We ran DFT (r2SCAN) on a free-standing 1.28 nm diameter [110] nanowire of Al3Hf (I4/mmm) (D022 structure, 42 atoms per repeat, as Al31Hf11, 300 K, current along the wire, by projection on atomic spheres) and found that its G_undercoordinated/G_total (ballistic) is 79.0 %.

When a free-standing (111) nanofilm (thickness 1.19 nm) of elemental silver (Ag) (Fm-3m) (5 atomic layers, with 6.9 F atoms/nm² adsorbed in an ordered layer on the top face, 300 K, current along [10-1], by projection on atomic spheres) is calculated with DFT (r2SCAN), the G_ads/G_total (ballistic, adsorbed F) is 3.1 %, the proportion of the total ballistic conductance G_bal in atomic plane 1, counting from the top is 14.5 %, the proportion of the total ballistic conductance G_bal in atomic plane 2, counting from the top is 19.7 %, the proportion of the total ballistic conductance G_bal in atomic plane 3, counting from the top is 21.2 %, the proportion of the total ballistic conductance G_bal in atomic plane 4, counting from the top is 21.1 % and the proportion of the total ballistic conductance G_bal in atomic plane 5, counting from the top is 20.4 %.

We ran DFT (r2SCAN) on a freestanding nanowire (growth direction [110], diameter 1.94 nm) of nickel monoaluminide (NiAl) (Pm-3m) (102 atoms per repeat, as Al51Ni51, 300 K, current along the wire, by projection on atomic spheres) and found that its G_undercoordinated/G_total (ballistic) is 44.0 %.

We ran DFT (r2SCAN) on a free-standing (001) nanofilm (thickness 1.07 nm) of titanium disilicide (TiSi2) (Fddd) (with a the shortest axis and c the longest, 5 atomic layers, with 5.1 Cl atoms/nm² adsorbed in an ordered layer on the top face, 300 K, current along [1-10], by projection on atomic spheres) and found that its G_ads/G_total (ballistic, adsorbed Cl) is 1.8 %, its layer-resolved ballistic conductance fraction (layer 1 from the top, mixed Ti–Si plane) is 17.9 %, its layer-resolved ballistic conductance fraction (layer 2 from the top, mixed Ti–Si plane) is 17.8 %, its layer-resolved ballistic conductance fraction (layer 3 from the top, mixed Ti–Si plane) is 17.7 %, its layer-resolved ballistic conductance fraction (layer 4 from the top, mixed Ti–Si plane) is 15.2 % and its layer-resolved ballistic conductance fraction (layer 5 from the top, mixed Ti–Si plane) is 29.5 %.

When a free-standing 1.86 nm thick (110) film of CoSi (P213) (36 atomic layers, both faces Si-terminated and cut 0.58 Å above the next Co/Si layer, 300 K, current along [001], by projection on atomic spheres) is calculated with DFT (r2SCAN) (remark: magnetic here, unlike the bulk, perhaps spuriously; functionals differ widely on its moments), the ballistic conductance projected onto layer 19 from the top (Si), normalised to the total is 0.1 %, the layer-resolved ballistic conductance fraction (layer 20 from the top, mixed Co–Si plane) is 2.7 %, the ballistic conductance projected onto layer 21 from the top (Co), normalised to the total is 2.4 %, the ballistic conductance projected onto layer 22 from the top (Co), normalised to the total is 2.3 %, the layer-resolved ballistic conductance fraction (layer 23 from the top, mixed Co–Si plane) is 2.8 % and the ballistic conductance projected onto layer 24 from the top (Si), normalised to the total is 0.2 %.

When a free-standing (100) nanofilm (thickness 1.83 nm) of tantalum monophosphide (TaP) (I41md) (11 atomic layers, 300 K, current along [010], by projection on atomic spheres) is calculated with DFT (r2SCAN) (remark: magnetic here, unlike the bulk, perhaps spuriously; functionals differ widely on its moments; very sensitive to the Fermi level), the layer-resolved ballistic conductance fraction (layer 1 from the top, mixed Ta–P plane) is 16.8 %, the layer-resolved ballistic conductance fraction (layer 2 from the top, mixed Ta–P plane) is 9.7 %, the layer-resolved ballistic conductance fraction (layer 3 from the top, mixed Ta–P plane) is 8.5 %, the layer-resolved ballistic conductance fraction (layer 4 from the top, mixed Ta–P plane) is 5.7 %, the layer-resolved ballistic conductance fraction (layer 5 from the top, mixed Ta–P plane) is 6.4 % and the layer-resolved ballistic conductance fraction (layer 6 from the top, mixed Ta–P plane) is 5.8 %.

We ran DFT (r2SCAN) on a free-standing (10-10) nanofilm (thickness 1.84 nm) of Cu2Al3 (P-3m1) (16 atomic layers, both faces Al-terminated, 300 K, current along [1-210], by projection on atomic spheres) and found that its ballistic conductance projected onto layer 1 from the top (Al), normalised to the total is 5.5 %, its layer-resolved ballistic conductance fraction (layer 2 from the top, mixed Al–Cu plane) is 10.3 %, its layer-resolved ballistic conductance fraction (layer 3 from the top, mixed Al–Cu plane) is 8.4 %, its ballistic conductance projected onto layer 4 from the top (Al), normalised to the total is 2.5 %, its layer-resolved ballistic conductance fraction (layer 5 from the top, mixed Al–Cu plane) is 7.1 % and its layer-resolved ballistic conductance fraction (layer 6 from the top, mixed Al–Cu plane) is 7.6 %.

When a free-standing 3.1 nm thick (110) film of PtAl (P213) (54 atomic layers, both faces Al-terminated and cut 0.65 Å above the next Al/Pt layer, 300 K, current along [001], by projection on atomic spheres) is calculated with DFT (r2SCAN), the ballistic conductance projected onto layer 7 from the top (Al), normalised to the total is 0.4 %, the layer-resolved ballistic conductance fraction (layer 8 from the top, mixed Al–Pt plane) is 3.3 %, the ballistic conductance projected onto layer 9 from the top (Pt), normalised to the total is 3.4 %, the ballistic conductance projected onto layer 10 from the top (Pt), normalised to the total is 3.1 %, the layer-resolved ballistic conductance fraction (layer 11 from the top, mixed Al–Pt plane) is 2.8 % and the ballistic conductance projected onto layer 12 from the top (Al), normalised to the total is 0.3 %.

We ran DFT (r2SCAN) on a free-standing (10-10) nanofilm (thickness 3.11 nm) of rhenium (Re) (P63/mmc) (26 atomic layers, both faces Re-terminated and cut 0.80 Å above the next layer, 300 K, current along [1-210], by projection on atomic spheres) and found that its proportion of the total ballistic conductance G_bal in atomic plane 13, counting from the top is 3.5 %, its proportion of the total ballistic conductance G_bal in atomic plane 14, counting from the top is 3.5 %, its proportion of the total ballistic conductance G_bal in atomic plane 15, counting from the top is 3.6 %, its proportion of the total ballistic conductance G_bal in atomic plane 16, counting from the top is 3.6 %, its proportion of the total ballistic conductance G_bal in atomic plane 17, counting from the top is 3.5 % and its proportion of the total ballistic conductance G_bal in atomic plane 18, counting from the top is 3.5 %.

When a free-standing (101) nanofilm (thickness 1.17 nm) of ditantalum silicide (Ta2Si) (I4/mcm) (18 atomic layers, both faces Ta-terminated and cut 0.34 Å above the next Si layer, 300 K, current along [1-1-1], by projection on atomic spheres) is calculated with DFT (r2SCAN), the ballistic conductance projected onto layer 7 from the top (Ta), normalised to the total is 6.9 %, the ballistic conductance projected onto layer 8 from the top (Si), normalised to the total is 0.2 %, the ballistic conductance projected onto layer 9 from the top (Ta), normalised to the total is 6.8 %, the ballistic conductance projected onto layer 10 from the top (Ta), normalised to the total is 6.7 %, the ballistic conductance projected onto layer 11 from the top (Si), normalised to the total is 0.2 % and the ballistic conductance projected onto layer 12 from the top (Ta), normalised to the total is 6.8 %.

When a freestanding nanowire (growth direction [2-1-10], diameter 0.87 nm) of titanium (Ti) (P63/mmc) (10 atoms per repeat, 300 K, current along the wire, by projection on atomic spheres) is calculated with DFT (r2SCAN) (remark: magnetic here, unlike the bulk, perhaps spuriously; functionals differ widely on its moments; a lower magnetic state may have been missed), the G_undercoordinated/G_total (ballistic) is 89.0 %.